Computed values

CH2* → CH* + H* on Ir(111) precovered with 7.8 × 10¹⁴ CH cm⁻², A = 1.03 nm² / harmonic transition-state theory on r2SCAN+rVV10//rev-vdW-DF2 (remark: the same calculation in rev-vdW-DF2 missed its lab check on clean surfaces' barriers) / log10(k_f/s⁻¹) at 200 °C 12.0 / log10(k_f/s⁻¹) at 300 °C 12.2 / log10(k_f/s⁻¹) at 400 °C 12.3 / base-10 logarithm of the per-site reverse rate constant in s⁻¹ at 300 °C and unit coverages 8.4
surface reaction CHCHCHCCH_ads → CHCCHCHC_ads + H_ads on single-crystal Ru(10-11) / harmonic transition-state theory on optB88-vdW//rev-vdW-DF2 (remark: the same calculation in rev-vdW-DF2 missed its lab check on barriers) / log10(k_f/s⁻¹) at 200 °C 10.2 / log10(k_f/s⁻¹) at 300 °C 10.8 / log10(k_f/s⁻¹) at 400 °C 11.2 / base-10 logarithm of the per-site reverse rate constant in s⁻¹ at 300 °C and unit coverages 6.9
the reaction TaCp(CO)2* → Ta(CO)2* + (Cp)* on Al-terminated Al3Ta(110) / harmonic transition-state theory on RPBE//rev-vdW-DF2 (remark: a much lower path may exist; DFT didn't follow the whole path) / log10(k_f/s⁻¹) at 200 °C -2.2 / log10(k_f/s⁻¹) at 300 °C 0.8 / log10(k_f/s⁻¹) at 400 °C 2.9 / base-10 logarithm of the per-site reverse rate constant in s⁻¹ at 300 °C and unit coverages 5.9
surface reaction CH3* + O* ⟶ CH2* + OH* on the W(110) slab / harmonic transition-state theory on r2SCAN+rVV10//rev-vdW-DF2 (remark: the same calculation in rev-vdW-DF2 missed its lab check on barriers) / lg(k_f/s⁻¹) at 200 °C, site-normalised, unit coverages -1.5 / lg(k_f/s⁻¹) at 300 °C, site-normalised, unit coverages 1.0 / lg(k_f/s⁻¹) at 400 °C, site-normalised, unit coverages 2.8 / base-10 logarithm of the per-site reverse rate constant in s⁻¹ at 300 °C and unit coverages 8.5
loss of one H atom from adsorbed AlH(CH3)2Cl to the surface, forming Al(CH3)2Cl* and H*, on Al-terminated RuAl(100) / harmonic transition-state theory on r2SCAN+rVV10//rev-vdW-DF2 (remark: the same calculation in rev-vdW-DF2 missed its lab check on barriers) / log10(k_f/s⁻¹) at 200 °C 4.9 / log10(k_f/s⁻¹) at 300 °C 6.3 / log10(k_f/s⁻¹) at 400 °C 7.3 / base-10 logarithm of the per-site reverse rate constant in s⁻¹ at 300 °C and unit coverages 10.1
surface reaction BN(CH3)2_ads → N(CH3)2_ads + B_ads on single-crystal Mo(110) / harmonic transition-state theory on RPBE//rev-vdW-DF2 / log10(k_f/s⁻¹) at 200 °C -1.2 / log10(k_f/s⁻¹) at 300 °C 1.3 / log10(k_f/s⁻¹) at 400 °C 3.0 / base-10 logarithm of the per-site reverse rate constant in s⁻¹ at 300 °C and unit coverages 6.6
H atom transfer from adsorbed SiHN(CH3)2 to the Si-terminated C54-TiSi2(111) surface, leaving SiN(CH3)2* / harmonic transition-state theory on rev-vdW-DF2 (remark: this method missed its lab check on barriers) / log10(k_f/s⁻¹) at 200 °C 8.0 / log10(k_f/s⁻¹) at 300 °C 8.9 / log10(k_f/s⁻¹) at 400 °C 9.5 / base-10 logarithm of the per-site reverse rate constant in s⁻¹ at 300 °C and unit coverages 9.5
Mo(HBr)(NH2)Br2* → Mo(NH2)Br2* + HBr* on the Mo/N-terminated β-Mo2N(001) surface / harmonic transition-state theory on RPBE//rev-vdW-DF2 / log10(k_f/s⁻¹) at 200 °C 8.7 / log10(k_f/s⁻¹) at 300 °C 9.5 / log10(k_f/s⁻¹) at 400 °C 10.1 / base-10 logarithm of the per-site reverse rate constant in s⁻¹ at 300 °C and unit coverages 9.7
the reaction CH3CH2CH2CH3* → CH3CH2CH2CH2* + H* on N/Ti-terminated TiN(100) / harmonic transition-state theory on rev-vdW-DF2 (remark: this method missed its lab check on barriers) / log10(k_f/s⁻¹) at 200 °C -2.9 / log10(k_f/s⁻¹) at 300 °C -0.4 / log10(k_f/s⁻¹) at 400 °C 1.4 / base-10 logarithm of the per-site reverse rate constant in s⁻¹ at 300 °C and unit coverages 8.8 / log10 of the reaction probability per incident gas molecule at 300 °C -12.6
reaction of surface-bound TiCl2 with one hydrogen adatom to yield TiCl and HCl, both adsorbed, on the Si-terminated (210) face of TiSi (b axis shortest, a axis longest) / harmonic transition-state theory on RPBE//rev-vdW-DF2 (remark: a stray imaginary mode, so a lower structure may lie near; no saddle was found on the path) / lg(k_f/s⁻¹) at 200 °C, site-normalised, unit coverages -9.6 / lg(k_f/s⁻¹) at 300 °C, site-normalised, unit coverages -5.0 / lg(k_f/s⁻¹) at 400 °C, site-normalised, unit coverages -1.8 / base-10 logarithm of the per-site reverse rate constant in s⁻¹ at 300 °C and unit coverages 12.4
elementary step CH3N* → CH3* + N* on the Al-terminated (110) surface of γ-TiAl / harmonic transition-state theory on rev-vdW-DF2 (remark: this method missed its lab check on barriers) / log10(k_f/s⁻¹) at 200 °C 2.0 / log10(k_f/s⁻¹) at 300 °C 3.9 / log10(k_f/s⁻¹) at 400 °C 5.3
surface reaction CH3N(CH)CH3_ads → CH3N(CH)CH2_ads + H_ads on single-crystal Cu(111) / harmonic transition-state theory on r2SCAN+rVV10//rev-vdW-DF2 (remark: the same calculation in rev-vdW-DF2 missed its lab check on barriers) / log10(k_f/s⁻¹) at 200 °C 3.3 / log10(k_f/s⁻¹) at 300 °C 4.8 / log10(k_f/s⁻¹) at 400 °C 5.9 / base-10 logarithm of the per-site reverse rate constant in s⁻¹ at 300 °C and unit coverages 7.7
the reaction Al(N(CH3)2)Cl2* → AlCl2* + N(CH3)2* on Al/Co-terminated CoAl(110) / harmonic transition-state theory on r2SCAN+rVV10//rev-vdW-DF2 (remark: the same calculation in rev-vdW-DF2 missed its lab check on barriers; the slab's lower magnetic state isn't used) / log10(k_f/s⁻¹) at 200 °C 9.3 / log10(k_f/s⁻¹) at 300 °C 9.9 / log10(k_f/s⁻¹) at 400 °C 10.3 / base-10 logarithm of the per-site reverse rate constant in s⁻¹ at 300 °C and unit coverages 9.8 / log10 of the reaction probability per incident gas molecule at 300 °C 0.0
reaction Ir(cyclo[C(CHCH3)CHCHCHCH])(cod)* → Ir(cod)* + cyclo[C(CHCH3)CHCHCHCH]* on Si-terminated IrSi(011) (axes b < a < c), cod: 1,5-cyclooctadiene / harmonic transition-state theory on optB88-vdW//rev-vdW-DF2 (remark: the same calculation in rev-vdW-DF2 missed its lab check on barriers; no saddle was found on the path) / log10(k_f/s⁻¹) at 200 °C 11.0 / log10(k_f/s⁻¹) at 300 °C 11.5 / log10(k_f/s⁻¹) at 400 °C 11.9 / base-10 logarithm of the per-site reverse rate constant in s⁻¹ at 300 °C and unit coverages 2.0
surface reaction CCHCHCHCCHCH2CO_ads → CCHCHCHCCCH2CO_ads + H_ads on single-crystal Rh(211) / harmonic transition-state theory on r2SCAN+rVV10//rev-vdW-DF2 (remark: the same calculation in rev-vdW-DF2 missed its lab check on barriers; the slab's lower magnetic state isn't used) / log10(k_f/s⁻¹) at 200 °C 9.1 / log10(k_f/s⁻¹) at 300 °C 9.9 / log10(k_f/s⁻¹) at 400 °C 10.4 / base-10 logarithm of the per-site reverse rate constant in s⁻¹ at 300 °C and unit coverages 6.3
the reaction AlH(Cp)* → Al(Cp)* + H* on Al/Ir-terminated IrAl(110) / harmonic transition-state theory on rev-vdW-DF2 (remark: this method missed its lab check on barriers; DFT didn't follow the whole path) / log10(k_f/s⁻¹) at 200 °C 6.4 / log10(k_f/s⁻¹) at 300 °C 7.6 / log10(k_f/s⁻¹) at 400 °C 8.4 / base-10 logarithm of the per-site reverse rate constant in s⁻¹ at 300 °C and unit coverages 2.1
Hf(NH)Br2* fragmentation step giving HfBr2* + NH* on a HfN(100) slab with an Hf/N mixed termination / harmonic transition-state theory on r2SCAN+rVV10//rev-vdW-DF2 (remark: the same calculation in rev-vdW-DF2 missed its lab check on barriers; the program warned about an electronic state) / log10(k_f/s⁻¹) at 200 °C -9.3 / log10(k_f/s⁻¹) at 300 °C -5.4 / log10(k_f/s⁻¹) at 400 °C -2.6 / base-10 logarithm of the per-site reverse rate constant in s⁻¹ at 300 °C and unit coverages 6.9
decomposition of surface-bound SiBr to Br* and Si* on Si-terminated Mo3Si (110) / harmonic transition-state theory on rev-vdW-DF2 (remark: this method missed its lab check on barriers; the saddle is mainly another motion than the bond's breaking) / log10(k_f/s⁻¹) at 200 °C 10.6 / log10(k_f/s⁻¹) at 300 °C 10.9 / log10(k_f/s⁻¹) at 400 °C 11.2 / base-10 logarithm of the per-site reverse rate constant in s⁻¹ at 300 °C and unit coverages 8.3
the reaction Al(acac)Cl* → AlCl* + acac* on Al/Rh-terminated RhAl(110), acac: acetylacetonate / harmonic transition-state theory on r2SCAN+rVV10//rev-vdW-DF2 (remark: the same calculation in rev-vdW-DF2 missed its lab check on barriers; no saddle was found on the path) / log10(k_f/s⁻¹) at 200 °C 3.4 / log10(k_f/s⁻¹) at 300 °C 5.8 / log10(k_f/s⁻¹) at 400 °C 7.3 / base-10 logarithm of the per-site reverse rate constant in s⁻¹ at 300 °C and unit coverages 12.9
N(CH3)2 ligand loss, Al(N(CH3)2)Br2* → AlBr2* + N(CH3)2*, on the Al/Sc-terminated (111) face of Al3Sc / harmonic transition-state theory on rev-vdW-DF2 (remark: this method missed its lab check on barriers) / log10(k_f/s⁻¹) at 200 °C 5.8 / log10(k_f/s⁻¹) at 300 °C 7.2 / log10(k_f/s⁻¹) at 400 °C 8.2 / base-10 logarithm of the per-site reverse rate constant in s⁻¹ at 300 °C and unit coverages 8.9 / log10 of the reaction probability per incident gas molecule at 300 °C 0.0
surface reaction WBr5* + SiH3* ⟶ WBr4* + SiH3Br* on the Si-terminated tetragonal WSi2(112) slab / harmonic transition-state theory on rev-vdW-DF2 (remark: this method missed its lab check on barriers; further bonds break past the saddle) / lg(k_f/s⁻¹) at 200 °C, site-normalised, unit coverages 6.7 / lg(k_f/s⁻¹) at 300 °C, site-normalised, unit coverages 8.0 / lg(k_f/s⁻¹) at 400 °C, site-normalised, unit coverages 9.0
reaction HfCl4* + Si* → HfCl3* + SiCl* on Si-terminated HfSi(210) (axes b < c < a) / harmonic transition-state theory on r2SCAN+rVV10//rev-vdW-DF2 (remark: the same calculation in rev-vdW-DF2 missed its lab check on barriers; the barrier may be too low, as DFT didn't follow the whole path) / lg(k_f/s⁻¹) at 200 °C, site-normalised, unit coverages -4.8 / lg(k_f/s⁻¹) at 300 °C, site-normalised, unit coverages -1.8 / lg(k_f/s⁻¹) at 400 °C, site-normalised, unit coverages 0.3 / base-10 logarithm of the per-site reverse rate constant in s⁻¹ at 300 °C and unit coverages 3.4
decomposition of adsorbed Al(acac)(CH3) to adsorbed Al(CH3) and an adsorbed acetylacetonate ligand on the Al/Ni-terminated (110) surface of NiAl, acac: acetylacetonate / harmonic transition-state theory on rev-vdW-DF2 (remark: this method missed its lab check on barriers; DFT didn't follow the whole path) / log10(k_f/s⁻¹) at 200 °C 2.5 / log10(k_f/s⁻¹) at 300 °C 4.3 / log10(k_f/s⁻¹) at 400 °C 5.5 / base-10 logarithm of the per-site reverse rate constant in s⁻¹ at 300 °C and unit coverages 10.6
loss of one Br atom from adsorbed AlHBr to the surface, forming AlH* and Br*, on Al-terminated Al3Ti(110) / harmonic transition-state theory on rev-vdW-DF2 (remark: this method missed its lab check on barriers) / log10(k_f/s⁻¹) at 200 °C 10.7 / log10(k_f/s⁻¹) at 300 °C 11.1 / log10(k_f/s⁻¹) at 400 °C 11.4 / base-10 logarithm of the per-site reverse rate constant in s⁻¹ at 300 °C and unit coverages 12.4
elementary step Al(CH3)I* → AlI* + CH3* on θ-CuAl2(001) with Al termination / harmonic transition-state theory on rev-vdW-DF2 (remark: this method missed its lab check on barriers) / log10(k_f/s⁻¹) at 200 °C 5.7 / log10(k_f/s⁻¹) at 300 °C 6.8 / log10(k_f/s⁻¹) at 400 °C 7.6 / base-10 logarithm of the per-site reverse rate constant in s⁻¹ at 300 °C and unit coverages 8.5
surface reaction CH3CH2O_ads → CH3CHO_ads + H_ads on single-crystal Co(0001) / harmonic transition-state theory on RPBE//rev-vdW-DF2 / log10(k_f/s⁻¹) at 200 °C 3.4 / log10(k_f/s⁻¹) at 300 °C 5.0 / log10(k_f/s⁻¹) at 400 °C 6.2 / base-10 logarithm of the per-site reverse rate constant in s⁻¹ at 300 °C and unit coverages 8.7
the reaction PH3* → PH2* + H* on Si-terminated PtSi(011) (axes b < a < c) / harmonic transition-state theory on RPBE//rev-vdW-DF2 / log10(k_f/s⁻¹) at 200 °C 10.0 / log10(k_f/s⁻¹) at 300 °C 10.4 / log10(k_f/s⁻¹) at 400 °C 10.8 / base-10 logarithm of the per-site reverse rate constant in s⁻¹ at 300 °C and unit coverages 1.6 / log10 of the reaction probability per incident gas molecule at 300 °C -3.0
the reaction I2* → 2 I* on Si-terminated NbSi2(10-12) / harmonic transition-state theory on rev-vdW-DF2 (remark: this method missed its lab check on barriers; the saddle is mainly another motion than the bond's breaking) / log10(k_f/s⁻¹) at 200 °C 11.8 / log10(k_f/s⁻¹) at 300 °C 11.8 / log10(k_f/s⁻¹) at 400 °C 11.9 / base-10 logarithm of the per-site reverse rate constant in s⁻¹ at 300 °C and unit coverages -11.0 / log10 of the reaction probability per incident gas molecule at 300 °C 0.0
loss of one F atom from adsorbed SiCl2F2 to the surface, forming SiCl2F* and F*, on Si-terminated NiSi2(111) / harmonic transition-state theory on optB88-vdW//rev-vdW-DF2 (remark: the same calculation in rev-vdW-DF2 missed its lab check on barriers; DFT didn't follow the whole path) / log10(k_f/s⁻¹) at 200 °C 2.6 / log10(k_f/s⁻¹) at 300 °C 4.2 / log10(k_f/s⁻¹) at 400 °C 5.4 / base-10 logarithm of the per-site reverse rate constant in s⁻¹ at 300 °C and unit coverages -2.0 / log10 of the reaction probability per incident gas molecule at 300 °C -8.5
reaction Ru(acac)2* + H* → Ru(acac)* + Hacac* on Ru/Si-terminated CsCl-type RuSi(110), Hacac: acetylacetone (enol), acac: acetylacetonate / harmonic transition-state theory on optB88-vdW//rev-vdW-DF2 (remark: the same calculation in rev-vdW-DF2 missed its lab check on barriers; the surface itself rearranges; the barrier may be too low, as DFT didn't follow the whole path; DFT didn't follow the whole path) / lg(k_f/s⁻¹) at 200 °C, site-normalised, unit coverages 1.4 / lg(k_f/s⁻¹) at 300 °C, site-normalised, unit coverages 3.6 / lg(k_f/s⁻¹) at 400 °C, site-normalised, unit coverages 5.1 / base-10 logarithm of the per-site reverse rate constant in s⁻¹ at 300 °C and unit coverages 8.8
formation of Ta(NH2)* and (CH3)3CNH2* from Ta((CH3)3CNH2)(NH2)* on the N-terminated (10-11) facet of ε-phase TaN / harmonic transition-state theory on optB88-vdW//rev-vdW-DF2 (remark: the same calculation in rev-vdW-DF2 missed its lab check on barriers) / log10(k_f/s⁻¹) at 200 °C 1.2 / log10(k_f/s⁻¹) at 300 °C 3.3 / log10(k_f/s⁻¹) at 400 °C 4.8 / base-10 logarithm of the per-site reverse rate constant in s⁻¹ at 300 °C and unit coverages 1.2
surface reaction CH2CHCH2* + O* ⟶ CH2CHCH* + OH* on the Ni(111) slab / harmonic transition-state theory on optB88-vdW//rev-vdW-DF2 (remark: the same calculation in rev-vdW-DF2 missed its lab check on barriers) / lg(k_f/s⁻¹) at 200 °C, site-normalised, unit coverages 0.6 / lg(k_f/s⁻¹) at 300 °C, site-normalised, unit coverages 2.7 / lg(k_f/s⁻¹) at 400 °C, site-normalised, unit coverages 4.3 / base-10 logarithm of the per-site reverse rate constant in s⁻¹ at 300 °C and unit coverages 4.6